{"compound": "Cs5RbCl6", "space_group": "P-3m1", "system": "(10-10) surface, 12.6 Å film", "method": "MACE-MPA-0 (machine-learned potential)", "E_surf [J m⁻²]": 0.4}
{"compound": "PtZrSi", "space_group": "Pnma, orthorhombic", "system": "(0 0 1) slab, 7.5 Å film", "method": "DFT-LDA", "theoretical E_gap [eV]": 0.0}
{"compound": "Al2Ti", "space_group": "Cmmm, orthorhombic", "system": "(0 1 0) slab, 12.1 Å film", "method": "GGA-PBE", "average DOS within approximately ±0.2 eV of the Fermi level [states/eV per atom]": 0.465}
{"compound": "Mo2S2SeTe", "space_group": "P3m1, trigonal", "system": "Bi-on-Se substitution, 1 in 4", "method": "HSEsol", "remark": "doubtful", "total magnetic moment per cell [Bohr magnetons]": 0.000, "maximum local spin moment [Bohr magnetons]": 0.000}
{"compound": "Cd2As3P", "space_group": "C2, monoclinic", "method": "DFT-LDA", "m_e* [m_e]": 0.22}
{"compound": "W2S3Se", "space_group": "P3m1", "system": "neutral Se-on-W antisite (next to 6 S), 24-atom cell", "method": "PBE+D3(BJ)", "mean outward NN displacement Δr around the defect [angstrom]": 0.072, "greatest distance moved by any host atom [angstrom]": 0.123}
{"compound": "Tc2ThSi2", "space_group": "I4/mmm, tetragonal", "system": "Sn-on-Si substitution, under +1.6% of biaxial strain in the (001) plane (on the ordered crystal's own axes), 1 in 10", "method": "GGA-PBEsol", "unit-cell edge length a [angstrom]": 4.259, "cell length c [angstrom]": 9.832, "average distance from the dopant site to its 5 nearest neighbors [angstrom]": 2.627, "volume change per atom [%]": 2.050}
{"compound": "HfTiO4", "space_group": "P21/m", "method": "LDA+U", "cell volume per atom [Å³ per atom]": 18}